First-principles data

(100) tetragonal YPd$_2$Zn$_4$ surface (P4$_2$/mnm, no. 136), 11.0 Å film | GGA-PBEsol | surface energy per unit area: 1.65 J m⁻²